Calculated properties

HISS predicts that a Ge dangling bond (backed by three Ge) near the interface of GeO2 on Ge(001) (1.5 Å into the Ge from interface 2, total charge -1, reaction: Ge-H → bare Ge + H in a nearby bond) (remark: one path at one site in one model; the bonds that change differ from those named; the products have a lower arrangement; not checked against measurements) has a reverse barrier of 0.31 eV.

rev-vdW-DF2//r2SCAN+rVV10 predicts that the reaction BCl2* → BCl* + Cl* (decomposition of an adsorbed fragment; the group's Cl moves to a surface Ge atom that is three or more bonds from its site, and its B atom bonds to a surface Ge atom that is bonded to its site) at neighbouring atoms of two dimers in one row (Ge-BCl2 and Ge-Cl) on otherwise clean germanium (001)-(2×1) surface (surface supercell of 2.56 nm²) (remark: r2SCAN+rVV10 missed its lab check on barriers; other bonds change too) has a reverse barrier of 0.54 eV.

rev-vdW-DF2//r2SCAN+rVV10 gives the reaction NH2* → NH* + H* (decomposition of an adsorbed fragment; the group's H moves to a surface Si atom that is bonded to its site) at the two atoms of one dimer (Si-NH2 and bare Si) on 3C-SiC(001)-2×1 with the rest of the surface covered by H (surface supercell of 1.52 nm²) (remark: r2SCAN+rVV10 missed its lab check on barriers; other bonds change too; the reference surface relaxed to a lower form) a reverse barrier of 0.55 eV.

RPBE//r2SCAN+rVV10 gives the etch step (*Si)(*SiH)2Si(OH) + H2O(g) + NH3(g) → (*SiH)2Si(OH)2 + *SiH + NH3(g) (H2O breaking the Si-Si back bond, with NH3 as the proton's relay) on hydrogen-terminated silicon (110) with one Si-H bond per top-layer atom (in-plane cell area of 1.25 nm²) (remark: r2SCAN+rVV10 missed its lab check on barriers; a higher saddle may lie on the way; the saddle covers only a later part of the step; the saddle covers only part of the step) a reverse barrier (from the adsorbed products) of 1.71 eV.

hybrid DFT (HSE06) predicts that a Ge dangling bond backed by two Si and one Ge near the interface of SiO2 on relaxed Si0.5Ge0.5(001) (0.5 Å into the Si0.5Ge0.5 from interface 2, total charge 0, reaction: Ge-H → H in one of that atom's back bonds) (remark: one path at one site in one model; the products have a lower arrangement; this method missed its lab check) has a reverse barrier of 0.07 eV and a reaction energy (final less initial state) of 1.41 eV.

ωB97M-V//r2SCAN+rVV10 with a CCSD(T) cluster correction predicts that the etch step (*O)SiF3 + HF(g) + NH3(g) → *OH + NH3(g) + SiF4(g) (HF breaking the last Si-O back bond, with NH3 as the proton's relay; once the site has reacted with 2 HF) on OH-covered amorphous SiO2 (4.1 nm⁻²) (site with one Si atom initially bonded to three F (1.57, 1.57, 1.57 Å) and one O (1.59 Å), 1.45 nm² surface cell) (remark: r2SCAN+rVV10 missed its lab check on barriers; a higher saddle may lie on the way; a lower path may exist; one patch of a glass that a learned potential made; one site of one small amorphous model; the saddle covers only a later part of the step; the saddle covers only part of the step; the saddle may be that of another motion; the surface is metastable, as it has a lower form) has a reverse barrier (from the adsorbed products) of 0.16 eV.

rev-vdW-DF2//r2SCAN+rVV10 gives the etch step *OH + *OH → *O + H2O(g) (H2O forming from OH and a neighbouring OH; once the site has reacted with 2 HF) on bare monoclinic HfO2(-111) (1.31 nm² cell) (remark: not checked against measurements; a higher saddle may lie on the way; the initial surface may have a lower form; the reference surface relaxed to a lower form; the saddle covers only a later part of the step; the saddle covers only part of the step) a reverse barrier (from the adsorbed products) of 0.52 eV.

rev-vdW-DF2//r2SCAN+rVV10 predicts that the etch step (*Si)SiH3 + *Ge-H → *Si-*Ge + SiH4(g) (SiH4 leaving, with a neighbour's H; once the site has reacted with 2 H2) on Si0.5Ge0.5(100)-(2×1), with one H on each dimer atom (at the Si that starts bonded to H at 1.48, H at 1.49, H at 1.49 and Si at 2.35 Å, whose 2.35 Å bond breaks, 1.22 nm² cell) (remark: r2SCAN+rVV10 missed its lab check on barriers; a lower path may exist; may include the relief of strain in an etched pit; one random arrangement of the alloy) has a reverse barrier (from the adsorbed products) of 0.23 eV.

DFT (r2SCAN) gives the oxygen vacancy near the interface between Al2O3 and Ga-terminated GaSb(001) (0.2 Å into the amorphous Al2O3 from interface 1, the upper cation-terminated (001) face of GaSb against Al2O3, total charge +1, reaction: H in the O vacancy → the vacancy + H on a nearby anion) (remark: one path at one site in one model; the products have a lower arrangement; not checked against measurements) a reverse barrier of 0.61 eV and a reaction energy (final less initial state) of 1.24 eV.

HISS gives an N dangling bond (backed by two Si) near the interface of Si3N4 on Si(001) (1.6 Å into the amorphous Si3N4 from interface 1, total charge +1, reaction: N-H → bare N + H in a nearby bond) (remark: one path at one site in one model; the bonds that change differ from those named; the products have a lower arrangement; a carrier stays in the bands, so the reacting atoms have another charge; not checked against measurements) a reverse barrier of 0.69 eV and a reaction energy (final less initial state) of 1.95 eV.

DFT (r2SCAN) gives a Si dangling bond (backed by two O and one Si) near the interface of SiO2 on Si0.75Ge0.25(110) strained to Si (1.4 Å into the amorphous SiO2 from interface 1, total charge 0, reaction: Si• + NH3 → Si-NH2 + H) (remark: one path at one site in one model; the bonds that change differ from those named; the released atom ends up bonded, not free; only one step of a longer route, starting from an intermediate; not checked against measurements) a reverse barrier of 0.59 eV.

rev-vdW-DF2//r2SCAN+rVV10 gives the etch step *Al + *OH + HCl(g) → *Al-Cl + H2O(g) (HCl turning OH into H2O; once the site has reacted with 1 HCl) on bare α-Al2O3(1-102) (1.22 nm² cell) (remark: not checked against measurements; a higher saddle may lie on the way; the saddle covers only a later part of the step; the saddle covers only part of the step) a reverse barrier (from the adsorbed products) of 0.47 eV.

hybrid DFT (HSE06) predicts that an O vacancy near the interface of amorphous HfO2 on amorphous InGaZn4O7 (0.2 Å into the amorphous HfO2 from interface 1, total charge +2, reaction: H in the O vacancy + H on a nearby anion → the vacancy + H2) (remark: one path at one site in one model; the vacancy has moved by the end; may include a change elsewhere in the stack; not checked against measurements) has a reverse barrier of 1.20 eV and a reaction energy (final less initial state) of -0.19 eV.

r2SCAN+rVV10 predicts that the etch step *Ti + *OH + HI(g) → *Ti-I + H2O(g) (HI turning OH into H2O) on hydroxylated anatase TiO2(001), with 4.7 terminal OH per nm² (cell area 1.28 nm²) (remark: not checked against measurements; a barrierless path may exist; a higher saddle may lie on the way; the saddle covers only a later part of the step; the saddle covers only part of the step; the saddle may be that of another motion) has a reverse barrier (from the adsorbed products) of 0.43 eV.

DFT (r2SCAN) predicts that a Si dangling bond (backed by two Ge and one Si) near the interface of HfO2/SiO2 on Si0.75Ge0.25(001) strained to Si (0.6 Å into the Si0.75Ge0.25 from interface 4, the lower (001) face of Si0.75Ge0.25 against SiO2, total charge -1, reaction: Si-H → bare Si + H in a nearby bond) (remark: one path at one site in one model; the bonds that change differ from those named; the same calculation in HSE06 missed its lab check) has a reverse barrier of 0.45 eV.

r2SCAN+rVV10 predicts that the etch step *ZnF + *O + HF(g) + HF(g) → *ZnF-F + *O-H + HF(g), where F is shared with Zn and Zn (HF splitting its H-F bond over ZnF and O, with a second HF as the proton's relay) on fluorinated wurtzite ZnO(10-10), with 11.9 F per nm² (at a site with one Zn that starts bonded to O at 1.88, O at 1.93, O at 1.99 and F at 2.05 Å, 1.34 nm² cell) (remark: not checked against measurements; a barrierless path may exist; a higher saddle may lie on the way; the saddle covers only a later part of the step; the saddle covers only part of the step; the saddle may be that of another motion; the surface is metastable, as it has a lower form) has a reverse barrier (from the adsorbed products) of 0.06 eV.

DFT (r2SCAN) gives an O vacancy near the interface of SiO2 on both polar faces of 4H-SiC (3.1 Å into the amorphous SiO2 from interface 1, the Si face, (0001), of 4H-SiC against SiO2, total charge 0, reaction: Si-Si + NH3 → Si-NH2 + H-Si) (remark: one path at one site in one model; the bonds that change differ from those named; an end point may not be fully relaxed; the products have a lower arrangement; not checked against measurements) a reverse barrier of 2.01 eV.

rev-vdW-DF2//r2SCAN+rVV10 predicts that the etch step SF6(g) → F (on 2 Au) + SF5 (on 2 Au), where the SF5 is held only through its F, with no bond from its S to the surface (SF6 breaking its S-F bond) on clean Au(111) slab (cell area 1.16 nm²) (remark: not checked against measurements; a higher saddle may lie on the way; the saddle covers only a later part of the step; the saddle covers only part of the step; the saddle may be that of another motion) has a reverse barrier of 0.10 eV.

DFT (r2SCAN) gives an O vacancy near the interface of HfO2 on Si(001) (1.1 Å into the amorphous HfO2 from interface 1, the upper (001) face of Si against HfO2, total charge +2, reaction: H in the O vacancy + H on a nearby anion → the vacancy + H2) (remark: one path at one site in one model; the H2 is bound to the site; the end is hardly a minimum; not checked against measurements) a reverse barrier of 0.00 eV and a reaction energy (final less initial state) of 2.70 eV.

HSE06-D3(BJ)//r2SCAN+rVV10 gives the etch step (*N)2(*NH)Ti(NH2) + HCl(g) → (*N)2(*NH)TiCl + NH3(g) (HCl replacing NH2; Ti in place of the reacting Si atom) on β-Si3N4(0001) with 6.0 NH2 and 6.0 NH per nm² (1.50 nm² cell) (remark: r2SCAN+rVV10 missed its lab check on barriers; a higher saddle may lie on the way; the saddle covers only a later part of the step; the saddle covers only part of the step) a reverse barrier (from the adsorbed products) of 0.18 eV.

HSE06-D3(BJ)//r2SCAN+rVV10 predicts that the reaction AsH3(g) → AsH2* + H* (dissociative adsorption; AsH2 goes to the Al rest atom and H to the Al adatom) at an adatom and the nearest rest atom (bare Al and bare Al) on clean AlN(0001) (2×2) Al-adatom surface (simulation cell of area 1.00 nm²) (remark: r2SCAN+rVV10 missed its lab check on barriers; one fragment hasn't reached its own site; other bonds change too) has a reverse barrier of 1.53 eV.

hybrid DFT (HSE06) predicts that the oxygen vacancy near the interface between HfO2 and Ga-terminated GaAs(001) (0.1 Å into the GaAs from interface 1, the upper cation-terminated (001) face of GaAs against HfO2, total charge 0, reaction: the O vacancy + H2 → 2 H on its cations) (remark: one path at one site in one model; the products have a lower arrangement; not checked against measurements) has a reverse barrier of 1.18 eV and a reaction energy (final less initial state) of 0.33 eV.

r2SCAN+rVV10 predicts that O vacancy in the vicinity of the a-Al2O3/a-ZrO2 interface (0.6 Å into the amorphous ZrO2 from interface 1, total charge 0, reaction: the O vacancy + H2 → 2 H on its cations) (remark: one path at one site in one model; the H2 is bound to the site; an end point may not be fully relaxed; more than one step, with one saddle converged; not checked against measurements) has a reverse barrier of 1.11 eV.

r2SCAN+rVV10 predicts that V_O near the interfaces of a HfO2/SiO2 bilayer on Si(110) (0.4 Å into the amorphous SiO2 from interface 3, the second interface of SiO2 with HfO2, total charge 0, reaction: Si-Si + H2 → Si-H + H-Si) (remark: one path at one site in one model; not checked against measurements) has a reverse barrier of 2.40 eV.

RPBE//r2SCAN+rVV10 predicts that the ligand transfer F* + B(CH3)3 → CH3* + BF(CH3)2, which hands CH3 to a top La atom (originally bonded to 9 F) on LaF3(0001) (cell area 1.33 nm²) (remark: r2SCAN+rVV10 missed its lab check on barriers; a higher saddle may lie on the way; a lower path may exist; the barrier may be largely the molecule's release from another site; the saddle covers only a later part of the step; the saddle covers only part of the step) has a reverse barrier (from the adsorbed products) of 0.52 eV.

HSE06-D3(BJ)//r2SCAN+rVV10 gives the ligand transfer F* + HBr → Br* + HF, which hands Br to a top Sc atom (originally bonded to 5 F) on ScF3(100) slab at its fivefold-coordinated site (cell area 1.62 nm²) (remark: r2SCAN+rVV10 missed its lab check on barriers; a higher saddle may lie on the way; a lower path may exist; the saddle covers only a later part of the step; the saddle covers only part of the step; the saddle may be that of another motion) a reverse barrier (from the adsorbed products) of 0.12 eV.

HSE06+D3(BJ) predicts that a two-Al-backed O dangling-bond trap near the amorphous Al2O3/single-layer MoS2 interface (1.6 Å into the amorphous Al2O3 from interface 1, total charge 0, reaction: O-H + H′2 → O-H′ + HH′) (remark: one path at one site in one model; an end point may not be fully relaxed; not checked against measurements) has a reverse barrier of 1.57 eV.

RPBE//r2SCAN+rVV10 gives the etch step *In + *AsH2 + HF(g) → *In-F + AsH3(g) (HF turning AsH2 into AsH3; once the site has reacted with 2 HF) on InAs(110) (clean surface) (in-plane cell area of 1.57 nm²) (remark: not checked against measurements; a higher saddle may lie on the way; the saddle covers only a later part of the step; the saddle covers only part of the step) a reverse barrier (from the adsorbed products) of 0.05 eV.

LC-ωPBE gives DB_As (back bonds to two Ga and one In) near the interface of Al2O3 with (110)-oriented In0.5Ga0.5As (1.0 Å into the In0.5Ga0.5As from interface 1, the upper (110) face of In0.5Ga0.5As against Al2O3, total charge 0, reaction: As• + H2O → As-OH + H) (remark: one path at one site in one model; the released atom ends up bonded, not free; an end point may not be fully relaxed; the climb out of an intermediate well exceeds this barrier; more than one step, with one saddle converged; not checked against measurements) a reverse barrier of 0.66 eV.

r2SCAN+rVV10 predicts that an O vacancy near the interface of SiO2 on relaxed Si0.25Ge0.75(001) (0.1 Å into the Si0.25Ge0.75 from interface 1, total charge 0, reaction: Si-Si + H2 → Si-H + H-Si) (remark: one path at one site in one model; may include a change elsewhere in the stack; not checked against measurements) has a reverse barrier of 1.97 eV.

RPBE//r2SCAN+rVV10 predicts that the etch step (*NH)2(*O)SiF + HCl(g) → (*NH)(*O)SiClF + *NH2 (HCl breaking the Si-N back bond) on amorphous Si2N2O with 1.7 NH2, 3.4 OH and 3.4 NH per nm² (at the Si that starts bonded to F at 1.59, O at 1.64, N at 1.69 and N at 1.71 Å, whose 1.71 Å bond breaks, 1.18 nm² cell) (remark: r2SCAN+rVV10 missed its lab check on barriers; a higher saddle may lie on the way; its edge-sharing tetrahedra may be unusually reactive; one patch of a glass that a learned potential made; one site of one small amorphous model; the saddle covers only a later part of the step; the saddle covers only part of the step; the surface is metastable, as it has a lower form) has a reverse barrier of 0.64 eV.

rev-vdW-DF2//r2SCAN+rVV10 predicts that the etch step *GaCl + Cl2(g) → *GaCl-Cl + Cl (on 1 As), where Cl is shared with Ga (Cl2 splitting its Cl-Cl bond; once the site has reacted with 1 Cl2) on GaAs(110) (clean surface) (in-plane cell area of 1.35 nm²) (remark: not checked against measurements; a barrierless path may exist; a higher saddle may lie on the way; a lower path may exist; the molecule first splits at other atoms; the saddle covers only a later part of the step; the saddle covers only part of the step) has a reverse barrier of 0.25 eV.